Computed values

With HSE06 + SOC, we obtain for valence-band holes in YCu2ScO2Se2 [P4mm, no. 99] a S at carrier concentration 1e+18 cm⁻³ and T = 900 K of 761 μV K⁻¹, a S at carrier concentration 1e+19 cm⁻³ and T = 900 K of 563 μV K⁻¹, a S at carrier concentration 1e+20 cm⁻³ and T = 900 K of 366 μV K⁻¹ and a S at carrier concentration 1e+21 cm⁻³ and T = 900 K of 177 μV K⁻¹.
With DFT-r2SCAN, we obtain for Ba5Er2Al2ZrO13 [P6_3/mmc, no. 194] an average electronic dielectric constant of 3.60.